Calculated properties

HSE06 gives PbO in P4/nmm a static dielectric constant κ of 13.6. In the lab, it shows a static permittivity of 25.9 (tetragonal).
r²SCAN predicts that Li2CuAs in F-43m has an ε∞ of 13.06.
r²SCAN gives KNO3 in P63mc a static dielectric constant κ of 4.3. In experiments on KNO3 (Pnma), the static permittivity is 5 (293 K).
r²SCAN gives NbW2B4 in Immm a crystallographic density Dx of 12.14 g/cm³, a formation energy ΔEcp relative to the most competing phases of 7 meV/atom, a cohesive energy Ec of 7.25 eV atom⁻¹ and a Fermi-level density of states of 0.30 per eV per atom.
PBEsol, Reuss's bound at 300 K gives Y3In5 in Cmcm a Reuss-averaged bulk modulus at room temperature (PBEsol) of 61.8 GPa.
r²SCAN+rVV10 predicts that KVCl6 in C2/c (remark: without LO-TO splitting) has a maximum zone-center phonon frequency (no LO-TO splitting) of 387 cm^-1.
r²SCAN+D4 gives WO2Cl2 in Imm2 a ΔHf of -1.81 eV atom⁻¹. Measurements on WO2Cl2 (phase not stated) find a formation enthalpy of -791 kJ/mol, or -1.64 eV/atom (single crystal).
r²SCAN gives Ag2AuI3 in C2 an average volume per atom of 34.5 Å³/atom.